DFT results

| Formula | Space group | Case | Functional | Remark | Result |
|---|---|---|---|---|---|
| orthorhombic Al1 As1 In1 P1 | Pmm2 | +2% uniaxial strain along [100] | PBEsol+D3(BJ) | - | me* 0.10 m0 |
| cubic BaSnO3 | Pm-3m | +1% uniaxial strain along [111], other dimensions held | GGA-PBEsol | - | lowest optical phonon frequency at Γ (imaginary shown as negative) 116.5 cm⁻¹ |
| monoclinic Ga4 S3 Se1 | Pm | - | GGA-PBEsol | - | ΔEf -0.56 eV per atom |
| orthorhombic Cu3 In5 Sb1 Sn3 | Amm2 | - | GGA-PBEsol | - | atomic volume 23.3 A^3/atom |
| rhombohedral Co3 Ir1 Si4 | R3 | - | GFN1-xTB (tight binding) | without LO-TO splitting | maximum zone-center phonon frequency (no LO-TO splitting) 388 cm⁻¹ |
| rhombohedral Al2 O3 | R3m | -2.4% uniaxial strain along [0001] | PBE+D4 | - | hole effective mass (harmonic mean over directions) 0.785 m0; strain-induced change in total energy 6.161 meV per atom; uniaxial tensile stress (negative in compression) -9.088 GPa |
| trigonal Ga1 N2 Sc1 | P3m1 | - | GGA-PBE | - | bulk modulus 146 GPa |
| monoclinic S2 Se4 Sn3 | C2/m | C2/m order with 44% unlike pairs | PBE+D3(BJ) | - | atomic volume 24.6 A^3/atom |
| monoclinic Ag2 Cu3 In1 Sn2 | Pm | +3% shear strain between [001] and [010] | r²SCAN | - | average nearest-neighbour interatomic distance 2.641 Å; minimum distance from In to its nearest neighbors 2.746 Å; largest In–ligand distance in the first coordination shell 2.970 Å |
| HgCdSTe | R3m | - | MACE-MPA-0 (machine-learned potential) | - | bulk modulus 39 GPa |
| rhombohedral LaGaO₃ | R3̄c | +1.2% biaxial strain in the (0001) plane | GGA-PBE | - | lowest optical phonon frequency at Γ (imaginary shown as negative) 45.96 cm⁻¹ |
| Mo1 S4 W1 | - | free-standing 2D crystal, +1.5% biaxial strain in its plane | revPBE | - | electron affinity (EA) 4.11 eV |